First-principles data

tetragonal Pd2OBr2 (I41/amd, #141) | HSE06+D3 | magnetic moment 0.00 μ_B/atom
orthorhombic Hg(NH2)Br (Pmma, #51) | r2SCAN+D4 | magnetic moment 0.00 μ_B/atom
tetragonal TiTa6W (P4/mmm, #123) | r2SCAN+rVV10 | magnetic moment 0.00 μ_B/atom
CsCuIn2S4 (I-4m2) | r2SCAN+rVV10 | magnetic moment 0.00 μ_B/atom